Crystal, Symmetry, Method, Result
FI2InV, #123, r2SCAN+U+rVV10, "density-of-states mass of conduction electrons 0.22 m0; Nc at room temperature 2.6e+18 per cm³; energy distance to the next-lowest conduction band with the same spin orientation 1.19 eV; hole effective mass mh* 0.39 m0; m*_DOS,h 0.36 m0; effective density of states at the valence band edge at room temperature 5.3e+18 per cm³"
ZrVO4, I41md, r2SCAN+U, "density-of-states mass of conduction electrons 1.4 m0; Nc at room temperature 4e+19 per cm³; energy distance to the next-lowest conduction band with the same spin orientation 0.00 eV; energy offset to the CBM of the other spin channel 0.85 eV; hole effective mass mh* 2.3 m0; m*_DOS,h 3.1 m0"
AgCl6CrNa, #5, r2SCAN+U, E_hull 32 meV atom⁻¹; ρ 3.03 g/cm3
Sb3SrTe6, #11, r2SCAN+rVV10, nearest-neighbour bond length d(Sb–Te) 2.84 angstrom; nearest-neighbour bond length d(Sr–Te) 3.33 angstrom
Ti4NbC3N2, R-3m, DFT-r2SCAN, ωp 5.14 eV; Fermi-surface rms average of vF 6.00 ×10⁵ m/s; λ × ρ0 11.9 ×10⁻¹⁶ Ω m²; lowest Drude plasma frequency 3.89 eV; plasma frequency along the direction where it is highest 5.67 eV; resistivity scaling figure of merit ρλ for the best axis 10.1 ×10⁻¹⁶ Ω m²
CoInSc, #62, DFT-r2SCAN, max. atomic-sphere spin moment ms 1.39 Bohr magnetons; energy by which the best altermagnetic configuration is favored over the best non-altermagnetic one -56 meV per magnetic atom
AgCeEuSeTe2, #63, r2SCAN+rVV10, Ce spin moment magnitude (with SOC) 1.00 Bohr magnetons; Eu spin moment magnitude (with SOC) 6.83 Bohr magnetons; total spin magnetic moment with spin-orbit coupling 7.97 μB per formula unit
K2DySbTe4, P2/m, r2SCAN+rVV10, "density-of-states mass of conduction electrons 0.31 m0; Nc at room temperature 4.4e+18 per cm³; splitting between the lowest and second-lowest conduction bands 0.63 eV; hole effective mass mh* 0.88 m0; m*_DOS,h 2.2 m0; effective density of states at the valence band edge at room temperature 8.5e+19 per cm³"
Ca2InPt, #38, DFT-r2SCAN, Vzz at the In nucleus 10.5 ×10²¹ V/m²; asymmetry parameter of the electric field gradient at In 0.23; absolute value of eQV_zz/h at the indium nucleus 196 MHz; highest-frequency In NQR line 32.5 MHz
CsMoO4Rb, #11, DFT-r2SCAN, ⟨q_Bader⟩(Cs) 0.90 e; ⟨q_Bader⟩(Rb) 0.87 e; ⟨q_Bader⟩(Mo) 2.63 e; ⟨q_Bader⟩(O) -1.10 e
La5PtAg4, P4/mmm, DFT-r2SCAN, ωp 4.29 eV; Fermi-surface rms average of vF 4.80 ×10⁵ m/s; λ × ρ0 13.7 ×10⁻¹⁶ Ω m²; lowest Drude plasma frequency 3.71 eV; plasma frequency along the direction where it is highest 4.55 eV; resistivity scaling figure of merit ρλ for the best axis 12.0 ×10⁻¹⁶ Ω m²
mohrite ((NH4)2Fe(SO4)2·6H2O), -, r2SCAN+U+rVV10, "theoretical smallest direct band-gap energy Eg,dir 3.49 eV"